{"formula": "In2GaAl2N5", "sg": "R3m, #160", "xc": "GGA-PBEsol", "mean atomic volume [A^3/atom]": 13}
{"formula": "W3VS8", "sg": "P-6m2, #187", "case": "(0001)-plane biaxial strain: -1.5%", "xc": "PBE+D3(BJ)", "out-of-plane strain normal to (0001) [%]": 0.497}